DFT results

We ran RPBE//r2SCAN+rVV10 on the reaction C2H5* + H* → C2H6(g) (recombinative desorption) at two neighbouring top atoms (N-C2H5 and N-H) on GaN(000$\bar{1}$) surface with spectator H adatoms away from the reaction site (θ(H) = 3/4, in-plane cell area 1.05 nm²) (remark: not checked against measurements; its electronic state is in doubt) and found that its surface reaction energy excluding product desorption is 3.18 eV and its desorption energy E$_{des}$ (gaseous product) is -0.14 eV.
We ran RPBE//rev-vdW-DF2 on the splitting of SiH$_{2}$SiH$_{2}$SiH$_{2}$* into SiH$_{2}$SiH$_{2}$* and SiH$_{2}$* on the Mo$_{5}$Si$_{3}$(110) surface with silicon as the outermost layer (remark: not checked against measurements) and found that its ΔE$_{rxn}$ (species adsorbed separately) is 0.21 eV.
When the etch step (*O)2SiF2 + H(g) → (*O)SiHF2 + *O• (H• breaking the Si-O back bond, from the Si side; once the site has reacted with 1 HF) on amorphous SiO$_{2}$ slab terminated with OH at an areal density of 4.1 nm⁻² (site with one Si initially coordinated to two F (1.57, 1.58 Å) and two O (1.60, 1.61 Å), cleavage of its 1.61 Å bond, 1.45 nm² surface cell) is calculated with rev-vdW-DF2//r2SCAN+rVV10 (remark: not checked against measurements; its electronic state is in doubt; one patch of a glass that a learned potential made; one site of one small amorphous model; other bonds change too; the surface is metastable, as it has a lower form), the energy change on forming the product from the separated reactants is 1.62 eV.
When the reaction O-H* + O-BCl2* → (O)2BCl* + HCl (later ligand exchange; following O-H* + BCl3 → O-BCl2* + HCl; the grafted B is bonded to two O of the surface) on (001) surface of monoclinic HfO$_{2}$, hydroxylated with 7.6 bridging OH per nm² (calculated in a cell of 1.06 square nanometers) is calculated with HSE06-D3(BJ)//r2SCAN+rVV10 (remark: not checked against measurements; the initial surface has a lower form), the reaction energy to the separated products is 1.35 eV and the ΔE$_{rxn}$,sep at the best site found is 0.67 eV.
When the reaction HfCp(NH)Cl2* → Hf(HCl)CpNCl* on Hf/N-terminated HfN(100) is calculated with rev-vdW-DF2 (remark: this method puts whole depositions too far uphill), the ΔE$_{rxn}$ (species adsorbed separately) is 3.01 eV.
We ran rev-vdW-DF2 on the surface reaction Ta(CH$_{2}$)(CH$_{3}$)* → Ta(CH$_{3}$)* + CH$_{2}$* on the N termination of ε-phase TaN(10$\bar{1}$1) (remark: this method puts whole depositions too far uphill) and found that its ΔE$_{rxn}$ (species adsorbed separately) is 0.24 eV.
We ran rev-vdW-DF2//r2SCAN+rVV10 on the etch step (*As)2(*AsCl)GaCl → the surface without it + GaCl(g) (GaCl leaving; once the site has reacted with 1 Cl2) on clean GaAs(110) surface (computational cell spanning 1.35 nm² in the surface plane) (remark: not checked against measurements) and found that its reaction energy to separated products is 2.03 eV and its desorption energy E$_{des}$ of the volatile product is 0.90 eV.
We ran rev-vdW-DF2 on the elementary step CH$_{3}$CH(CH$_{3}$)NC(CH$_{2}$)NCH(CH$_{3}$)CH$_{3}$* → CH$_{3}$CH(CH$_{3}$)NC(CH$_{2}$)NC(CH$_{3}$)CH$_{3}$* + H* on the Al/Cu-terminated η2-CuAl(001) surface, with cell axes ordered b < c < a (remark: not checked against measurements) and found that its ΔE$_{rxn}$ (species adsorbed separately) is 0.60 eV.